FeB-type TiSi(010) / 4 atomic planes of hcp Ru(0001) / FeB-type TiSi(010) junction, bottom/middle/top, surface cell ratio 3:15:3, ε_max = 2.1%, in-plane rotation of close-packed rows between adjacent crystals 8° (lower interface), 8° (upper interface) by r²SCAN (remark: an idealized interface; a lower structure may exist) => bottom TiSi net charge per area (Bader partitioning) 5.1 e/nm², Q_Bader/A of the Ru -10.2 e/nm², Bader net charge per unit area, upper TiSi 5.1 e/nm²